- wurtzite AlN in P63mc, Ge on Al's site next to Li on Al's site, charge +1, spin 1, about C1 symmetry, nucleus: Al with 4 N at 1.86 to 1.90 Å, 4.61 Å from the atom with the most spin: PBEsol on HSE06 geometries (remark: the ground state is unsure; the isotropic part lacks core polarization) ²⁷Al Fermi contact coupling A_iso -10.1 MHz, axial part b of the aluminum-27 hyperfine interaction (A∥ = A_iso + 2b) 0.47 MHz
- alpha-Al2O3, Na_{Al} center, charge +1, spin 3/2, about C3 symmetry, nucleus: Al with 6 O at 1.81 to 2.03 Å, 1.88 Å from the atom with the most spin, mean of 3 alike: HSE06 hybrid DFT (remark: the ground state is unsure; the isotropic part lacks core polarization) ²⁷Al Fermi contact coupling A_iso -9.23 MHz, axial part b of the aluminum-27 hyperfine interaction (A∥ = A_iso + 2b) 0.36 MHz